Q: What does r²SCAN+rVV10 give for cubic Hg₆GeTe₄S₄ (F4̄3m)?
A: The ρ is 7.27 g/cm³, the energy above the lowest-energy combination of other phases is 70 meV/atom and the energy of cohesion is 2.22 eV per atom.

Q: What does DFT (r2SCAN) give for cubic Y₃InN (Pm3̄m)?
A: The ρ is 5.90 g/cm³, the energy above the lowest-energy combination of other phases is -97 meV/atom, the energy of cohesion is 5.09 eV per atom and the N(EF) is 0.40 per eV per atom.

Task: estimate the DFT (r2SCAN) result for tetragonal Pt₄Zn₃Al (I4/mmm).
Answer: ρ 14.68 g/cm³, energy above the lowest-energy combination of other phases 11 meV/atom, energy of cohesion 4.57 eV per atom and N(EF) 0.18 per eV per atom

Task: estimate the r²SCAN+U result for monoclinic Bi₂MnTiO₆ (P2₁).
Answer: ρ 7.65 g/cm³

Task: estimate the r²SCAN+rVV10 result for rhombohedral AgTe₃ (R3̄m).
Answer: ρ 7.36 g/cm³, energy above the lowest-energy combination of other phases 74 meV/atom, energy of cohesion 2.63 eV per atom and N(EF) 0.59 per eV per atom

Q: What does DFT (r2SCAN) give for tetragonal CoCu₅AgBe₃ (P4mm)?
A: The ρ is 7.95 g/cm³, the energy above the lowest-energy combination of other phases is 41 meV/atom, the energy of cohesion is 3.91 eV per atom and the N(EF) is 0.26 per eV per atom.

Q: What does DFT (r2SCAN) give for PbP2N4 (P63)?
A: The ρ is 6.17 g/cm³, the energy above the lowest-energy combination of other phases is 27 meV/atom and the energy of cohesion is 4.51 eV per atom.

Q: What does r²SCAN+rVV10 give for monoclinic ordered Zr₀.₇₅Ti₀.₂₅O₂ (P2₁)?
A: The ρ is 5.56 g/cm³, the energy above the lowest-energy combination of other phases is 35 meV/atom and the energy of cohesion is 7.47 eV per atom.

Q: What does DFT (r2SCAN) give for IrCuAl3 (P3m1)?
A: The ρ is 7.36 g/cm³, the energy above the lowest-energy combination of other phases is -18 meV/atom, the energy of cohesion is 5.02 eV per atom and the N(EF) is 0.19 per eV per atom.

Task: estimate the DFT (r2SCAN) result for tetragonal BeH₂ (P4₂/mnm).
Answer: ρ 1.09 g/cm³, energy above the lowest-energy combination of other phases 155 meV/atom and energy of cohesion 2.76 eV per atom
In the lab, BeH2 (amorphous) shows a density of 0.65 g/cm³ (298 K).

Task: estimate the DFT (r2SCAN) result for Cu2AgSnP7 (P21/m).
Answer: ρ 4.69 g/cm³, energy above the lowest-energy combination of other phases 29 meV/atom and energy of cohesion 3.54 eV per atom

Q: What does DFT (r2SCAN) give for hexagonal Y₂ScCu₁₅ (P6/mmm)?
A: The ρ is 7.61 g/cm³, the energy above the lowest-energy combination of other phases is 10 meV/atom, the energy of cohesion is 4.10 eV per atom and the N(EF) is 0.47 per eV per atom.

Q: What does DFT (r2SCAN) give for hexagonal Zr₄Mo₃Re₅ (P6̄m2)?
A: The ρ is 12.38 g/cm³, the energy above the lowest-energy combination of other phases is 11 meV/atom, the energy of cohesion is 6.68 eV per atom and the N(EF) is 0.85 per eV per atom.

Q: What does DFT (r2SCAN) give for Zr6MoCl12 (R-3)?
A: The ρ is 3.61 g/cm³, the energy above the lowest-energy combination of other phases is 151 meV/atom and the energy of cohesion is 4.62 eV per atom.

Task: estimate the DFT (r2SCAN) result for tetragonal CuPN₂ (I4̄m2).
Answer: ρ 4.81 g/cm³, energy above the lowest-energy combination of other phases 136 meV/atom and energy of cohesion 4.36 eV per atom

Task: estimate the optB86b-vdW result for orthorhombic TaSe₃ (Pnma).
Answer: ρ 8.12 g/cm³, energy above the lowest-energy combination of other phases 37 meV/atom and N(EF) 0.25 per eV per atom

Q: What does r²SCAN+rVV10 give for CuAu-type In₀.₅Ga₀.₅P?
A: The ρ is 4.51 g/cm³, the energy above the lowest-energy combination of other phases is 28 meV/atom and the energy of cohesion is 3.60 eV per atom.

Task: estimate the DFT (r2SCAN) result for rhombohedral Ba₅Bi₆O₁₈ (R3m).
Answer: ρ 8.11 g/cm³, energy above the lowest-energy combination of other phases 40 meV/atom, energy of cohesion 4.39 eV per atom and N(EF) 0.06 per eV per atom

Q: What does r²SCAN+rVV10 give for rhombohedral ScSnSe₃ (R3̄)?
A: The ρ is 4.86 g/cm³ and the energy of cohesion is 4.29 eV per atom.

Q: What does r²SCAN+rVV10 give for 4H-GaAs (P63mc)?
A: The ρ is 5.34 g/cm³, the energy above the lowest-energy combination of other phases is 6 meV/atom and the energy of cohesion is 3.48 eV per atom.
When GaAs (sphalerite, F-43m) is measured, the cohesive energy is 151.7 kcal/mol (heat of atomization from formation and evaporation heats). When GaAs (zincblende, F-43m) is measured, the density is 5.32 g/cm³ (300 K).

Q: What does DFT (r2SCAN) give for Hg5Al2Te8 (I-4m2)?
A: The ρ is 6.77 g/cm³, the energy above the lowest-energy combination of other phases is 6 meV/atom and the energy of cohesion is 2.17 eV per atom.

Task: estimate the DFT (r2SCAN) result for rhombohedral YGe₂Si₆O (R3̄m).
Answer: ρ 3.54 g/cm³, energy above the lowest-energy combination of other phases 6 meV/atom and energy of cohesion 4.98 eV per atom

Task: estimate the DFT (r2SCAN) result for monoclinic CsHgSbTe₃ (P2₁/m).
Answer: ρ 5.80 g/cm³, energy above the lowest-energy combination of other phases -5 meV/atom and energy of cohesion 2.26 eV per atom

Task: estimate the DFT (r2SCAN) result for orthorhombic LaCdScO₄ (Pnma).
Answer: ρ 6.43 g/cm³, energy above the lowest-energy combination of other phases 80 meV/atom and energy of cohesion 5.93 eV per atom

Q: What does r²SCAN+rVV10 give for InGa2Se4 (Imm2)?
A: The ρ is 5.08 g/cm³, the energy above the lowest-energy combination of other phases is 45 meV/atom and the energy of cohesion is 3.42 eV per atom.

Task: estimate the r²SCAN+D4 result for orthorhombic ScSbS₃ (Pnma).
Answer: ρ 3.79 g/cm³ and energy above the lowest-energy combination of other phases 1 meV/atom

Q: What does DFT (r2SCAN) give for Ta2Mo4C3N3 (P-62m)?
A: The ρ is 10.90 g/cm³, the energy above the lowest-energy combination of other phases is 44 meV/atom, the energy of cohesion is 6.91 eV per atom and the N(EF) is 0.16 per eV per atom.

Task: estimate the r²SCAN+rVV10 result for ZnAl2As2Te (Cmc21).
Answer: ρ 4.49 g/cm³ and energy of cohesion 3.51 eV per atom

Q: What does r²SCAN+rVV10 give for monoclinic BiScS₃ (P2₁/m)?
A: The ρ is 4.77 g/cm³ and the energy of cohesion is 4.48 eV per atom.

Task: estimate the DFT (r2SCAN) result for cubic InAl₂S₄ (Fd3̄m).
Answer: ρ 3.46 g/cm³, energy above the lowest-energy combination of other phases 166 meV/atom, energy of cohesion 3.99 eV per atom and N(EF) 0.31 per eV per atom

Q: What does vdW-DF-cx give for In2MoS2 (P63/mmc)?
A: The ρ is 6.04 g/cm³, the energy above the lowest-energy combination of other phases is 65 meV/atom and the N(EF) is 0.27 per eV per atom.

Q: What does r²SCAN+D4 give for orthorhombic Y₂HPO₂ (Cmcm)?
A: The ρ is 4.55 g/cm³.